DFT results

Experimentally, Y2Co17 (Th2Ni17 type, P63/mmc) has a density of 8.003 g/cm³ (X-ray density).
Q: What does r²SCAN give for Y2Co17 (R-3m)?
A: The density is 8.21 g/cm³, the energy above competing phases is -16 meV/atom, the cohesive energy is 4.73 eV/atom and the states at Fermi level is 0.89 per eV per atom.

Q: What does r2SCAN+U give for Fe3V2SbO12 (Cc)?
A: The density is 5.09 g/cm³ and the energy above competing phases is 43 meV/atom.

Q: What does r²SCAN give for S4ScTi4 (Cm)?
A: The density is 3.86 g/cm³, the cohesive energy is 5.32 eV/atom and the states at Fermi level is 0.523 per eV per atom.

As measured, As2BCs3 (phase not stated) has a density of 3.929 g/cm³ (monoclinic, calculated from X-ray cell).
Q: What does PBE give for As2BCs3 (C2/c)?
A: The density is 3.80 g/cm³ and the cohesive energy is 2.76 eV/atom.

Task: estimate the r2SCAN+rVV10 result for MnS·H2O (Pmmn).
Answer: density 2.81 g/cm³ and cohesive energy 3.82 eV/atom

Q: What does r²SCAN give for CGd2O (R-3m)?
A: The density is 8.89 g/cm³, the energy above competing phases is 17 meV/atom, the cohesive energy is 6.43 eV/atom and the states at Fermi level is 0.07 per eV per atom.

Task: estimate the r²SCAN result for CaLi2P3Ru3 (P4/nmm).
Answer: density 5.05 g/cm³, energy above competing phases 18 meV/atom, cohesive energy 4.67 eV/atom and states at Fermi level 0.17 per eV per atom

Q: What does r2SCAN+U give for Co5Cu4O9 (P1)?
A: The density is 6.50 g/cm³ and the energy above competing phases is 72 meV/atom.

Task: estimate the r²SCAN result for Co9Fe8Y2 (R-3m).
Answer: density 7.67 g/cm³, energy above competing phases 88 meV/atom, cohesive energy 4.75 eV/atom and states at Fermi level 0.65 per eV per atom

Q: What does r2SCAN+rVV10 give for CsTaTe3 (P63/mmc)?
A: The density is 6.50 g/cm³, the cohesive energy is 4.07 eV/atom and the states at Fermi level is 0.36 per eV per atom.

As measured, TaAl3 (I4/mmm) has a density of 7.02 g/cm³ (given as specific gravity) and a cohesive energy of 4.79 eV per atom (DO22, derived from heat of formation).
Q: What does r²SCAN give for D022 tantalum trialuminide (I4/mmm)?
A: The density is 6.95 g/cm³, the cohesive energy is 5.05 eV/atom and the states at Fermi level is 0.16 per eV per atom.

Task: estimate the PBE result for AlMoTi2 (P4/mmm).
Answer: density 5.61 g/cm³, cohesive energy 5.41 eV/atom and states at Fermi level 0.64 per eV per atom

Task: estimate the r²SCAN result for EuO7RbV2 (R3).
Answer: density 3.63 g/cm³, energy above competing phases 42 meV/atom and cohesive energy 5.66 eV/atom

Q: What does PBE give for monoclinic double perovskite Lu2MnNiO6?
A: The density is 8.67 g/cm³, the energy above competing phases is 30 meV/atom and the cohesive energy is 6.01 eV/atom.

Q: What does r²SCAN give for Al3La2Mg (R-3m)?
A: The density is 4.51 g/cm³, the energy above competing phases is 0 meV/atom, the cohesive energy is 3.84 eV/atom and the states at Fermi level is 0.52 per eV per atom.

Task: estimate the r²SCAN result for AgLiMn2Sb2 (P4_222).
Answer: density 5.72 g/cm³ and cohesive energy 2.93 eV/atom